Simulation summary

Crystal  Space group  System  Functional  Remark  Result
wurtzite GaN alloyed with Mg and Ge at 25% and 25% of the cation sites, respectively  -  no applied stress, one SQS realization with cell contents Ga24Mg12Ge12N48  r2SCAN+rVV10  this method missed its lab check  optical permittivity perpendicular to c 5.23; optical permittivity along c 5.40
bare rutile TiO2(110)  -  surface Ti atom (bonded to 5 O, and to O of the adsorbate; 1.2 Å below the adsorbate-free surface's top heavy atom) beside the adsorbed product of the step MoO2Cl2 → MoO2Cl* + Cl*, coverage 0.87 per nm²  r2SCAN ΔSCF on r2SCAN+rVV10 geometries  its lab check passed, but had no case like this; the product may have lower forms; less sure for a transition metal in a compound  core-level Ti 2p3/2 binding-energy shift (relative to the substrate's own line) 0.25 eV; initial-state part of the Ti 2p3/2 shift (relative to the substrate's own line) 0.26 eV; final-state (screening) part of the Ti 2p3/2 shift (relative to the substrate's own line) -0.01 eV
a single Cu adatom on one layer of pseudomorphic Ni on Cu(100)  -  -  transition-state theory on RPBE with PBEsol's prefactor  not checked against measurements; the added element's arrangement is assumed; the prefactor is assumed, and may be tenfold off  rate per path of exchange with a surface atom (25 °C) 1.5e+06 s⁻¹; rate per path of exchange with a surface atom (100 °C) 3e+07 s⁻¹; rate per path of exchange with a surface atom (250 °C) 8.8e+08 s⁻¹; rate per path of exchange with a surface atom (400 °C) 5.7e+09 s⁻¹
substitutional Mo at a lattice site 0.8 Å below the stepped Ru(10-15) surface  -  -  r2SCAN+rVV10 on rescaled rev-vdW-DF2 geometries  the same calculation in rev-vdW-DF2 missed its lab check on pure metals  substitution energy (Mo taken from solid Mo, Ru returned to solid Ru) -0.39 eV; segregation energy (from the like site 3.9 Å deep, negative if this site is favored) -0.05 eV
ligand-exchange equilibrium [Si(C3H2O4)(OH)3]⁻ + C3H4O4 ⇌ [Si(C3H2O4)2(OH)(H2O)]⁻ + H2O in water  -  ligand, in any protonation state: malonate  DLPNO-CCSD(T)/CBS//B3LYP-D4 plus ωB97M-V/SMD solvation with no outer waters  not checked against measurements, and ωB97M-V/SMD's mean absolute error on binding constants is 8.1 log units  log10 of the equilibrium constant at 25 °C -0.7
Si46N32C26H28 model of a-SiCN:H at 21 at% H  -  one NH3 molecule, at the minimum-energy site of one simulation cell, centre 0.46 Å from the closest atom of the guest-free glass, closest contact H···N = 1.43 Å  r2SCAN on r2SCAN+rVV10 geometries  not checked against measurements; the glass is a bond-switching model; bonds of the glass change; for the intact gas, which may also react with the glass; counted from a lower form of the glass  solution energy (from the free gas, negative if bound) -0.61 eV
the reaction CH2C(O)O* → CHC(O)O* + H* on Mo(110)  -  -  optB88-vdW//rev-vdW-DF2  the same calculation in rev-vdW-DF2 missed its lab check  activation barrier from the adsorbed reactant 1.20 eV
Mg-substituted Σ5 (310)[001] STGB (Al site) of CsCl-type NiAl  -  GB solute coverage = 1.29 atoms nm⁻²  r2SCAN  not checked against measurements  segregation energy from the same sort of site in bulk NiAl (negative if bound) (most stable site) -0.38 eV
HBr/MgO(100) (2.8 molecules nm⁻² adsorbed on the clean surface)  -  surface area of 1.41 nm² per cell  r2SCAN+rVV10  a rebuilt layer, which a real surface needn't reach  highest occupied level of the slab's upper half (relative to vacuum) -6.80 eV; lowest unoccupied level of the slab's upper half (relative to vacuum) -2.42 eV
*IrCl(CO)3 + *AlCl3 → *Ir(CO)3 + *AlCl4 on the mixed Al/Ir-terminated IrAl(110) surface  -  -  r2SCAN+rVV10//rev-vdW-DF2  the same calculation in rev-vdW-DF2 missed its lab check; only an estimate, as no saddle converged; further bonds break past the saddle  activation barrier from the separately adsorbed reactants 0.27 eV
amorphous multicomponent oxide with In, Ga and Zn cations in a mole ratio of 2:1:3  -  H atom (neighbours Ga at 1.58 Å (which has 3 O), Zn at 2.05 Å (4 O); nearest O at 2.40 and 2.62 Å) at an O vacancy holding one H (charge +1; as H on metal; the missing O was bonded to 1 In, 2 Ga and 1 Zn; nearest metals Ga at 1.8 Å, Zn at 2.0 Å, Ga at 2.3 Å, In at 2.6 Å and In at 3.3 Å)  r2SCAN  such values missed their lab check, which had only other elements; a learned potential made the glass  quadrupole coupling C_Q of ²H 0.066 MHz; field-gradient asymmetry η 0.21
amorphous multicomponent oxide with In, Ga and Zn cations in a mole ratio of 10:1:1  -  O atom (bonded to 3 In and 1 Zn; 3.30 Å from the defect) at an O vacancy (charge 0; the missing O was bonded to 3 In; nearest metals In at 1.5 Å, In at 1.9 Å, In at 2.6 Å, In at 3.0 Å and In at 3.5 Å)  r2SCAN  such values missed their lab check; a learned potential made the glass  quadrupole coupling C_Q of ¹⁷O -2.68 MHz; field-gradient asymmetry η 0.40
reaction NH3* + F* → NH2* + HF* on Rh(111) precovered with 6.0 N per nm²  -  in-plane cell area 1.01 nm²  r2SCAN+rVV10//rev-vdW-DF2  the same calculation in rev-vdW-DF2 missed its lab check on clean surfaces' barriers; the layer has a lower arrangement that the search missed; the slab's lower magnetic state isn't used  energy of the transition state less that on the clean surface, both relative to the gas 0.23 eV
Ge  -  complex formed by substitutional As and F at an interstitial site, lowest-energy configuration for each charge state  r2SCAN  -  relaxation volume (charge 0) 9.4 Å³; slope of the formation energy with tensile biaxial strain in the (001) plane (charge 0) -55 meV/%; slope of the formation energy with tensile strain under uniaxial stress along [110] (charge 0, minimum over orientations) -30 meV/%; slope of the formation energy with tensile strain under uniaxial stress along [110] (charge 0, maximum over orientations) -24 meV/%
ligand-exchange equilibrium [Cu(C2H3N3)(H2O)5]²⁺ + C2H3N3 ⇌ [Cu(C2H3N3)2(H2O)3]²⁺ + 2 H2O in water  -  ligand, in any protonation state: 1,2,4-triazole  ωB97M-V/SMD//B3LYP-D4 with no outer waters  this method missed its lab check; the method's mean absolute error on like measurements is 8.1 log units  log10 of the binding constant at 25 °C 2.2; standard Gibbs energy of reaction at 25 °C -12.8 kJ/mol
freestanding (110)-oriented cubic fluorite CeO2 (Fm-3m) film 8 cation layers thick  -  F substituted for O at 2 F per O, 1 O replaced per 42 Å² on each face  r2SCAN+rVV10  not checked against measurements  mean cation Bader charge in cation layer 1 (counted from the surface, mean of both faces) 2.40 e; mean cation Bader charge in cation layer 2 (counted from the surface, mean of both faces) 2.39 e; mean cation Bader charge in cation layer 3 (counted from the surface, mean of both faces) 2.39 e; mean cation Bader charge in cation layer 4 (counted from the surface, mean of both faces) 2.38 e
hexagonal La2O3  P-3m1  Rh-for-La substitution  r2SCAN  -  distance from the Rh atom to its nearest neighbour, O (charge +1) 1.88 Å; displacement of the Rh atom from the lattice site (charge +1) 0.97 Å; distance from the Rh atom to its nearest neighbour, O (charge 0) 1.88 Å; displacement of the Rh atom from the lattice site (charge 0) 1.03 Å; distance from the Rh atom to its nearest neighbour, O (charge -1) 1.97 Å; displacement of the Rh atom from the lattice site (charge -1) 1.09 Å
5-layer stack of BN in Ab Bc Ca Ac Cb stacking  -  stacking listed bottom to top, anions in uppercase  optB86b-vdW  not checked against measurements  spacing between the facing atomic planes of layers 1 and 2 (from the bottom) 3.258 Å; spacing between the facing atomic planes of layers 2 and 3 (from the bottom) 3.251 Å; spacing between the facing atomic planes of layers 3 and 4 (from the bottom) 3.263 Å; spacing between the facing atomic planes of layers 4 and 5 (from the bottom) 3.255 Å
intermediate formed during F⁻-induced Si–O scission of the SiO2 model cluster Si(OSiH3)(OH)2-OSiH3 in water  -  3 further explicit waters, etchant at 1 mol/L, associative path; at this point: adduct  ωB97M-V/SMD//B3LYP-D4  -  Si-O Wiberg bond order (bond to the leaving group) 0.65; intrinsic atomic orbital charge on the central Si 1.89 e; intrinsic atomic orbital charge on the leaving O -1.01 e; Si-F Wiberg bond order (new bond) 0.47
polar o-Hf0.5Zr0.5O2 co-doped on the cation sublattice with Ca (6.25%) and W (6.25%)  -  0 GPa, one Hf14Zr14Ca2W2O64 quasirandom supercell, spatially uniform +P to −P switching, tetragonal pathway  LDA  not checked against measurements  switching barrier 37.1 meV per formula unit; energy of the reversed state relative to the start, with the dopants left in place -8.8 meV per formula unit; spontaneous polarization (half the charge switched along c) 55.7 μC/cm²
amorphous InGaZnO4 of low density (5.24 g/cm³)  -  O atom (bonded to 1 In and 3 Zn; 3.15 Å from the defect) at interstitial H (charge -1; as a hydroxyl; nearest metals Zn at 2.4 Å, Ga at 2.6 Å, In at 2.6 Å, In at 2.7 Å and Ga at 2.9 Å)  r2SCAN  such values missed their lab check; a learned potential made the glass; metals trap two of the electrons, and in HSE06 such forms are almost never as stable as charge +1  quadrupole coupling C_Q of ¹⁷O 1.90 MHz; field-gradient asymmetry η 0.85
decomposition of adsorbed CH2OH to adsorbed CH2 and adsorbed OH on Al/Sc-terminated Al3Sc(111)  -  -  r2SCAN+rVV10//rev-vdW-DF2  the same calculation in rev-vdW-DF2 missed its lab check  activation barrier from the adsorbed reactant 0.60 eV
added sodium atom in amorphous SiO2 of normal density made by bond switching  -  q = 0 e, averaged over the simulation cells  r2SCAN+rVV10 on r2SCAN geometries  not checked against measurements; the glass is a bond-switching model; charge or spin leaves the guest in some cells  barrier to migrate 10 Å from its lowest site 0.30 eV
CH2CHC adsorbed on the Mo/N-terminated (001) surface of β-Mo2N  -  -  RPBE//rev-vdW-DF2  the same calculation in rev-vdW-DF2 missed its lab check; the program warned about an electronic state  formation energy (against CH4(g) and H2(g)) 3.30 eV